Calculations on MoCl5 adsorbed on a full inhibitor layer of iodoethane (bound by EtI + H* → C2H5* + HI; 4.5 per nm²) on amorphous Al2O3 surface bearing 7.2 OH groups per nm² (1.11 nm² cell, gas at 10 Pa) with transition-state theory on HSE06-D3(BJ)//r2SCAN+rVV10 (remark: not checked against measurements; one patch of a glass that a learned potential made; the slab has a lower form; with estimated vibrations) yield a log10 θ_eq of the intact molecule at 400 °C, neglecting reactions of -6.4.